Simulation summary

When the Rh$_2$Ag(01$\bar{1}$4) surface (P$\bar{3}$m1, #164) is calculated with r2SCAN, the work function φ is 4.47 eV.
We ran r2SCAN on Ba$_4$Ir$_3$C$_5$ (C2/m, #12) and found that its energy width of the hyperbolic regime is 0.49 eV, its chroma √(a*² + b*²) is 1, its lightness index L* is 65.4, its redness (a*) is -1, its b* is 1 and its lowest principal plasma energy is 0.49 eV.